r2SCAN+rVV10 gives the band of the rock of CH2 bonded to C and N (mixed with the rock of CH3 bonded to C; 2 modes per cell) at the reacting site after the step O-H* + SiMe3(NEt2) → O-SiMe2(NEt2)* + CH4 on alpha-cristobalite SiO2 (101) surface carrying 4.9 × 10¹⁴ single silanols/cm² (supercell cross-section 1.6 nm²) (remark: the product may have lower forms) a weight of the assigned motion in the band of 43 %.